First-principles data

crystal  system  theory  remark  result
low-density amorphous InGaZnO<sub>4</sub> (5.24 g/cm³)  O atom (bonded to 2 In and 2 Zn; 3.77 Å from the defect) at interstitial H (charge -1; as H on metal; nearest metals Ga at 1.6 Å, Zn at 1.8 Å, Ga at 3.0 Å, Zn at 3.2 Å and Ga at 3.3 Å)  r²SCAN  such values missed their lab check; a learned potential made the glass; usually not the lowest form at this charge  electric quadrupole coupling constant C_Q of the O-17 nucleus 2.15 MHz; quadrupolar asymmetry parameter η<sub>Q</sub> 0.56
In-Ga-Zn oxide (amorphous, 4:1:1 metal atomic ratio)  O atom (bonded to 3 In and 1 Ga; 2.73 Å from the defect) at interstitial H (charge -1; as H on metal; nearest metals Zn at 1.6 Å, In at 1.8 Å, In at 3.0 Å, Ga at 3.2 Å and In at 3.2 Å)  HSE06 on r2SCAN geometries  such values missed their lab check; a learned potential made the glass; usually not the lowest form at this charge  electric quadrupole coupling constant C_Q of the O-17 nucleus 2.84 MHz
In-Ga-Zn oxide (amorphous, 3:1:1 metal atomic ratio)  O atom (bonded to 1 In, 1 Ga and 1 Zn; 2.63 Å from the defect) at an O vacancy (charge 0; the missing O was bonded to 1 In and 2 Ga; nearest metals Ga at 1.6 Å, In at 1.7 Å, Ga at 2.4 Å, Zn at 2.6 Å and In at 3.4 Å)  HSE06 on r2SCAN geometries  such values missed their lab check; a learned potential made the glass; the sign means little, as η is near 1  electric quadrupole coupling constant C_Q of the O-17 nucleus -3.74 MHz
In-Ga-Zn oxide (amorphous, 10:1:1 metal atomic ratio)  O atom (bonded to 2 In and 1 Zn; to 3 In without the defect; 3.55 Å from the defect) at interstitial H (charge -1; as a hydroxyl; nearest metals In at 2.4 Å, In at 2.5 Å, In at 2.6 Å, In at 2.7 Å and In at 2.9 Å)  LAK on r2SCAN geometries  such values missed their lab check; a learned potential made the glass; the structure isn't a minimum in HSE06; it may ionize in a larger cell; metals trap two of the electrons, and in HSE06 such forms are almost never as stable as charge +1; includes a lasting rearrangement of the glass  electric quadrupole coupling constant C_Q of the O-17 nucleus 4.39 MHz
In-Ga-Zn oxide (amorphous, 2:1:1 metal atomic ratio)  O atom (bonded to 2 Ga and 1 Zn; 3.96 Å from the defect) at an O vacancy (charge +2; the missing O was bonded to 4 In; nearest metals In at 2.1 Å, In at 2.2 Å, In at 2.6 Å, In at 2.9 Å and In at 3.5 Å)  r²SCAN  such values missed their lab check; a learned potential made the glass  electric quadrupole coupling constant C_Q of the O-17 nucleus 3.78 MHz; quadrupolar asymmetry parameter η<sub>Q</sub> 0.45
In-Ga-Zn oxide (amorphous, 1:1:2 metal atomic ratio)  O atom (bonded to 2 In and 2 Zn; 3.45 Å from the defect) at an O vacancy holding two H (charge +2; as one H on metal and a hydroxyl; the missing O was bonded to 1 In, 1 Ga and 2 Zn; nearest metals In at 2.0 Å, Zn at 2.2 Å, Zn at 2.4 Å, Ga at 2.6 Å and Zn at 3.5 Å)  r²SCAN  such values missed their lab check; a learned potential made the glass; includes a lasting rearrangement of the glass  electric quadrupole coupling constant C_Q of the O-17 nucleus 4.09 MHz; quadrupolar asymmetry parameter η<sub>Q</sub> 0.51
amorphous In-Ga-Zn oxide (In:Ga:Zn = 3:1:2)  O atom (bonded to 1 In and 2 Ga; to 1 In and 3 Ga without the defect; 2.18 Å from the defect) at an O vacancy holding two H (charge 0; as two H on metals; the missing O was bonded to 2 In and 1 Ga; nearest metals In at 1.8 Å, Ga at 2.1 Å, In at 2.4 Å, Ga at 3.1 Å and Zn at 3.4 Å)  LAK on r2SCAN geometries  such values missed their lab check; a learned potential made the glass; includes a lasting rearrangement of the glass  electric quadrupole coupling constant C_Q of the O-17 nucleus 2.62 MHz
amorphous In2O3  O atom (bonded to 3 In; 2.25 Å from the defect) at interstitial H (charge -1; as a hydroxyl; nearest metals In at 2.7 Å, In at 2.8 Å, In at 2.9 Å, In at 3.0 Å and In at 3.1 Å)  r²SCAN  such values missed their lab check; a learned potential made the glass; it may ionize in a larger cell; metals trap two of the electrons, and in HSE06 such forms are almost never as stable as charge +1  electric quadrupole coupling constant C_Q of the O-17 nucleus -4.76 MHz; quadrupolar asymmetry parameter η<sub>Q</sub> 0.70